First-principles data

Formula & Space group & Method & Calculated band-gap energy [eV] \\
\hline
Ca$_4$Ga$_2$As$_2$S$_3$ & R-3m & r²SCAN & 1.00 \\
Ti5O7N2 & C2/m & HSE06 & 2.41 \\
Sr4Bi6O19 & I23 & HSE06 & 1.81 \\
Ba$_8$Bi$_2$O$_{11}$ & P-1 & r²SCAN & 3.17 \\
TiZn$_{16}$Ge$_7$Si$_8$As$_{32}$ & P-4 & r2SCANh & 1.49 \\
In$_5$SbAs$_2$P$_2$ & C2 & HSE06 & 0.71 \\
Al$_2$Si$_9$C$_9$O$_4$ & P3m1 & HSE06 & 1.44 \\
Ba3CaMgSi2N6 & P-1 & HSE06 & 2.82 \\
Tl$_4$SiCS$_6$ & P-1 & r2SCAN+rVV10 & 1.70 \\
sodium oxide (Na$_2$O) & Fm-3m & r²SCAN & 2.62 \\
LiLa2LuSi2O8F2 & P21 & PBE0 & 7.36 \\
Be$_2$GaPN$_4$ & Pc & HSE06 & 6.52 \\